formula  space group  case  theory  lowest optical phonon at the zone centre (negative if imaginary) [cm⁻¹]
TaPt  P4/mmm  -  MACE-MPA-0 (machine-learned potential)  95.38
TiAl₂  #180  on the lattice of TiSi2  hybrid DFT (HSE06)  -164.9